## tBuNH2 adsorbed on fluorinated α-Al2O3(0001), with 15.3 bridging F per nm², adsorbed without dissociation, 0.73/nm²
r2SCAN+rVV10 results
remark: not checked against measurements
adsorption energy (negative if bound): -0.38 eV

## BuPO3H2 adsorbed on bare Cu2O(111), adsorbed without dissociation, 0.81/nm²
HSE06-D3//r2SCAN+rVV10 results
remark: not checked against measurements
adsorption energy (negative if bound): -2.78 eV

## CF4 on the fully Si–OH terminated 4H-SiC(0001) surface, adsorbed without dissociation, 1.02/nm²
ωB97M-V//r2SCAN+rVV10 results
remark: not checked against measurements; an idealized termination
adsorption energy (negative if bound): -0.21 eV

## BF3 adsorbed on a free sheet of graphene, coverage 0.77 per nm², intact
RPBE-D3//r2SCAN+rVV10 results
remark: not checked against measurements
adsorption energy (negative if bound): -0.17 eV

## HNMe2 adsorbed on bare monoclinic HfO2(-111), adsorbed without dissociation, 0.76/nm²
r2SCAN+rVV10 results
adsorption energy (negative if bound): -1.68 eV

## OH adsorbed on amorphous SiO2 with 2.1 OSiMe3 and 2.1 OH per nm², adsorbed without dissociation, 0.69/nm²
rev-vdW-DF2//r2SCAN+rVV10 results
remark: not checked against measurements; distant slab atoms move, so it may depend on the cell's size; one small patch, and a learned potential made the glass; the surface is metastable, as it has a lower form
adsorption energy (negative if bound): -0.81 eV

## SiMe4 adsorbed on bare monoclinic ZrO2(-111), adsorbed without dissociation, 0.75/nm²
r2SCAN+rVV10 results
remark: not checked against measurements
adsorption energy (negative if bound): -0.67 eV

## Cu(111) with adsorbed SiH3Cl
RPBE//rev-vdW-DF2 results
remark: the same calculation in rev-vdW-DF2 missed its lab check
adsorption energy E_ads (negative = bound): 0.43 eV
formation energy relative to SiH4(g), HCl(g) and H2(g): -0.25 eV

## C2H6 adsorbed on Si-terminated C49-TiSi2(021) (axes a < c < b)
optB88-vdW//rev-vdW-DF2 results
remark: the same calculation in rev-vdW-DF2 missed its lab check
adsorption energy E_ads (negative = bound): -0.26 eV
E_f (vs. CH4(g), H2(g)): 0.46 eV

## MoOBr3 on Si-terminated tetragonal MoSi2(112)
optB88-vdW//rev-vdW-DF2 results
remark: the same calculation in rev-vdW-DF2 missed its lab check; some starts fell apart, so it may be short-lived
adsorption energy E_ads (negative = bound): -3.63 eV
formation energy taking Mo(s), HBr(g), H2O(g) and H2(g) as the reference states: -4.66 eV

## SiMe3(NMe2) adsorbed on bare Ge(100), with buckled dimers (p(2×2)), coverage 0.78 per nm², intact
HSE06-D3//r2SCAN+rVV10 results
remark: the same calculation in r2SCAN+rVV10 missed its lab check
adsorption energy (negative if bound): -1.54 eV

## NMe3 adsorbed on bare θ-TaN(0001), ending in Ta, coverage 1.12 per nm², intact
rev-vdW-DF2 results
remark: the same calculation in r2SCAN+rVV10 missed its lab check; the surface is metastable, as it has a lower form
adsorption energy (negative if bound): -1.16 eV

## benzotriazole adsorbed on bare monoclinic WO3(001), adsorbed without dissociation, 0.92/nm²
ωB97M-V//r2SCAN+rVV10 results
adsorption energy (negative if bound): -1.47 eV

## cyclo-CH2CH2CH2CH2CH2 adsorbed on the Al/Ni-terminated NiAl(110) surface
rev-vdW-DF2 results
remark: this method missed its lab check
adsorption energy E_ads (negative = bound): -0.39 eV
E_f (vs. CH4(g), H2(g)): 3.07 eV

## HCOOH on CH2CHCH2-precovered Mo(110) (2.7 CH2CHCH2/nm²), cell cross-section 1.12 nm^2
rev-vdW-DF2 results
remark: this method missed its lab check on clean surfaces
adsorption energy E_ads (negative = bound): -1.31 eV
coverage-induced change in adsorption energy from the clean surface (positive if weaker): 0.38 eV

## atomic H adsorbed on β-Si3N4(0001) with 6.0 F and 6.0 NH per nm², adsorbate loading of 0.67 per nm²
r2SCAN+rVV10 results
remark: not checked against measurements
adsorption energy (negative if bound): -0.10 eV
binding energy relative to ½ H2 (negative = more stable than ½ H2): 2.23 eV